Calculated properties

| crystal | symmetry | system | method | remark | result |
|---|---|---|---|---|---|
| non-crystalline SnO₂ | - | reaction Sn-O + CH3OH → Sn-OCH3 + H-O of one molecule with one Sn-O bond, at one 1.93 Å bond picked for a low transition state, with the attacked Sn bonded to 5 O, and the leaving O to 2 Sn at an angle of 141° to the bond | r2SCAN+rVV10 | a learned potential made the glass; other bonds change too; the attacked bond doesn't fully break | ZPE of the transition state minus that of the free gas and the empty glass 0.05 eV; zero-point vibrational energy correction to the reaction energy (isolated molecule and bare glass as reactants) 0.17 eV |
| Ru(acac)3/purge/Al(CH₃)₃/purge sequence for thermal RuAl ALD on the Al/Ru-terminated RuAl(110) substrate | - | doses: 10 Pa for 2 s then 100 Pa for 10 s, with 5 s purges, acac: acetylacetonate | a mean-field microkinetic model on r2SCAN+rVV10//rev-vdW-DF2 (worse than guessing on published processes) | this model missed its lab check; the precursor already loosens a ligand as it lands; the model has no sink for the precursor's carbon, so any that stays limits growth; the slab's lower magnetic state isn't used; no growth of RuAl, with solid C favoured; that may be false, as this functional puts deposition too far uphill | net Al gain per ALD cycle at a substrate temperature of 100 °C 0.00 atoms/nm²; net Ru gain per ALD cycle at a substrate temperature of 100 °C 0.00 atoms/nm²; net Al gain per ALD cycle at a substrate temperature of 200 °C 0.00 atoms/nm²; net Ru gain per ALD cycle at a substrate temperature of 200 °C 0.00 atoms/nm²; net Al gain per ALD cycle at a substrate temperature of 300 °C 0.0076 atoms/nm²; net Ru gain per ALD cycle at a substrate temperature of 300 °C 0.00 atoms/nm² |
| rhombohedral LaAlO₃ | R3̄c, rhombohedral | vacancy-N pair (V_La–N_O), charge +1, C1 symmetry, local vibrational mode: the highest of 2 found about its light atoms | RPBE at r2SCAN's lattice | its lab check passed, but had no case like this | harmonic vibrational wavenumber 1012 cm^-1 |
| a single Zn adatom on Ir(111) | - | - | r2SCAN+rVV10 | - | shortest interatomic distance to Ir at the top of the lowest hopping barrier 2.45 Å; zTS − z_top(clean) for the lowest-barrier hop 2.01 Å; net atomic charge from Bader analysis at the saddle of the easiest hop 0.45 e; abs(μ_spin) on the adatom (Hirshfeld, easiest-hop saddle) 0.00 μ_B |
| a bilayer of MoSSe (S-Mo-Se from the bottom) on MoSSe (Se-Mo-S from the bottom) sliding from AbA BcB to AbA CaC stacking | - | under a vertical pressure of 4 GPa, sites lettered from the bottom, anions in capitals | DFT (LDA) | not checked against measurements | 2D elastic coefficient C11 for an individual layer 135.2 N/m; 2D elastic coefficient C12 for an individual layer 29.4 N/m |
| cubic GaAs | - | F atom occupying an As lattice site (F_As), net spin 1 μB at charge +1 and 0 μB at charge 0 | DFT-HSE06 | one charge is never the lowest (negative U); it has rearranged away from the named sites; one vibration describes it poorly; from an extrapolated curve; such barriers missed their lab check, and real ones can be far lower | Marcus electron-capture barrier, q = +1 0.02 eV; Marcus-theory energy barrier to hole capture, initial charge 0 0.08 eV |
| SiClCH₃/CoSi₂(110) with mixed Co/Si termination | - | - | r2SCAN+rVV10//rev-vdW-DF2 | the same calculation in rev-vdW-DF2 missed its lab check | formation energy (gas-phase reference states: CH₄, SiH₄, HCl, H₂) -1.53 eV |
| low-cristobalite SiO₂(101) (single-silanol coverage: 4.9 nm⁻²) | - | band of the bend of OH bonded to Hf and Si (one mode per cell) at the reacting site after the step Hf-O-H* + Hf(NMe2)4 → Hf-O-Hf(NMe2)3* + HNMe2 (earlier: HfCl4 binds at O-H and loses Cl as HCl, then H2O replaces the grafted group's Cl with OH, releasing HCl (three times)), 1.6 nm² cell | rev-vdW-DF2 | such values missed their lab check in r2SCAN+rVV10; the product may have lower forms | ω_harm 975 cm^-1 |